Computed values

According to GGA-PBE, PbCd2Zn3Se6 [Cm] has an electron band mass of 0.29 m_0.